## PoTe3Se8 [C2]
r²SCAN results
remark: doubtful: it includes the strain energy of another functional's geometry
enthalpy of mixing ΔH_mix from the C2 end members TeSe2 and PoSe2: 4.264 meV atom⁻¹

## Po3TeSe8 [C2]
r²SCAN results
remark: doubtful: it includes the strain energy of another functional's geometry
enthalpy of mixing ΔH_mix from the C2 end members TeSe2 and PoSe2: 4.904 meV atom⁻¹

## PoTeSe4 [C2]
r²SCAN results
remark: doubtful: it includes the strain energy of another functional's geometry
enthalpy of mixing ΔH_mix from the C2 end members TeSe2 and PoSe2: 6.871 meV atom⁻¹